Computed values

H/Si(110) surface, H-covered everywhere but the reaction site, reaction SiH2Cl2(g) → SiH2Cl* + Cl* (dissociative adsorption; SiH2Cl goes to the Ge atom and Cl to the Si atom) at two bonded surface atoms (bare Si and bare Ge), surface supercell of 1.25 nm² by r2SCAN+rVV10 → zero-point correction to the activation barrier (from the adsorbed state) -0.01 eV, zero-point correction to the transition-state energy (relative to the separated reactants) 0.01 eV, zero-point correction to the adsorption energy before reaction 0.02 eV, zero-point correction to the reaction energy (from the separated reactants to the product) 0.04 eV
OH/H-terminated Si(100)-(2×1), one of each per dimer, with all OH groups on the same side of the dimer row, reaction O-H* + SiH2(NEt2)2 → O-SiH2(NEt2)* + HNEt2 (first ligand exchange), surface supercell of 1.18 nm² by r2SCAN+rVV10 (remark: crowded by its periodic images) → zero-point correction to the activation barrier (from the adsorbed state) 0.03 eV, zero-point correction to the transition-state energy (relative to the separated reactants) 0.06 eV
otherwise H-covered Ge(111), reaction CH3* + H* → CH4(g) (recombinative desorption) at two neighbouring top atoms (Ge-CH3 and Ge-H), 1.25 nm² cell by r2SCAN+rVV10 → zero-point correction to the activation barrier -0.11 eV, zero-point correction to the reaction energy (to the separated products) 0.01 eV
Re(0001) with 1.0 Cl per nm² on its terrace, etch step *ReCl3 + *Cl → ReCl4(g) (the Re is an adatom, and takes Cl from the terrace), 1.05 nm² cell by r2SCAN+rVV10 → zero-point correction to the activation barrier -0.02 eV
α-cristobalite SiO2(101) with 4.9 single silanols per nm², reaction O-H* + O-Hf(NEtMe)3* → (O)2Hf(NEtMe)2* + HNEtMe (later ligand exchange; following O-H* + Hf(NEtMe)4 → O-Hf(NEtMe)3* + HNEtMe; the grafted Hf is bonded to one O and one OH of the surface), 1.63 nm² cell by r2SCAN+rVV10 → zero-point correction to the activation barrier (from an intermediate) 0.00 eV, zero-point correction to the reaction energy (to the separated products) 0.03 eV
pristine amorphous HfO2 surface, ligand transfer O* + SO2Cl2 → O-SO2Cl* + Cl*, which hands Cl to a top Hf atom (originally bonded to 5 O), cell area 1.19 nm² by r2SCAN+rVV10 (remark: one patch of a glass that a learned potential made) → zero-point correction to the activation barrier (from the adsorbed state) -0.02 eV, zero-point correction to the transition-state energy (relative to the separated reactants) 0.01 eV, zero-point correction to the adsorption energy before reaction 0.03 eV, zero-point correction to the reaction energy (from the separated reactants to the product) 0.06 eV
hydroxylated monoclinic-phase ZrO2 (-111), bridging OH site density 4.5 per nm², reaction OH* + CF3COOH → O2CCF3* + H2O (surface group's replacement), surface supercell of 1.33 nm² by r2SCAN+rVV10 (remark: the saddle covers only a later part of the step) → zero-point correction to the activation barrier (from the start of the path) 0.00 eV, zero-point correction to the transition-state energy (relative to the separated reactants) 0.01 eV
otherwise clean GaN(10-10), with one Al atom in the nearest like top site that isn't bonded to the site, reaction CH3* + H* → CH4(g) (recombinative desorption) at two bonded surface atoms (Ga-CH3 and N-H), surface supercell of 1.32 nm² by r2SCAN+rVV10 → zero-point correction to the activation barrier -0.15 eV, zero-point correction to the reaction energy (to the separated products) -0.08 eV
hydrogen-terminated 4H-SiC(0001) surface, reaction NH3(g) + H* → NH2* + H2(g) (exchange with a surface group; the two bonds swap partners) at a surface Si atom, surface supercell of 0.98 nm² by r2SCAN+rVV10 → zero-point correction to the activation barrier (from the adsorbed state) -0.04 eV, zero-point correction to the transition-state energy (relative to the separated reactants) -0.01 eV, zero-point correction to the adsorption energy before reaction 0.02 eV, zero-point correction to the reaction energy (from the separated reactants to the separated products) -0.18 eV
GaN(0001), with OH on three in four of the top Ga atoms and H2O on the rest, reaction O-H* + HfCl4 → O-HfCl3* + HCl (first ligand exchange), surface supercell of 1.05 nm² by r2SCAN+rVV10 (remark: other bonds change too; the polar slab has an unscreened field) → zero-point correction to the activation barrier (from the adsorbed state) -0.13 eV, zero-point correction to the transition-state energy (relative to the separated reactants) -0.09 eV, zero-point correction to the adsorption energy before reaction 0.03 eV, zero-point correction to the reaction energy (from the separated reactants to the separated products) -0.10 eV
hydroxyl-covered α-Al2O3(0001) surface bearing 15.3 bridging OH groups nm⁻², reaction O-H* + O-Co(C5H5)* → (O)2Co* + CpH (later ligand exchange; following O-H* + CoCp2 → O-Co(C5H5)* + CpH; the grafted Co is bonded to one O and two OH of the surface), surface supercell of 1.37 nm² by r2SCAN+rVV10 (remark: the reference surface isn't in its lowest form; the surface rearranged as it relaxed) → zero-point correction to the activation barrier (from the start of the path) -0.14 eV
bare β-Si3N4(10-10), etch step *NH + HBr(g) → Br (on 1 Si) + *NH-H (HBr splitting its H-Br bond; once the site has reacted with 1 HBr), 1.32 nm² cell by r2SCAN+rVV10 → zero-point correction to the activation barrier (from the adsorbed state) 0.00 eV, zero-point correction to the transition-state energy (relative to the separated reactants) 0.04 eV, zero-point correction to the adsorption energy before reaction 0.04 eV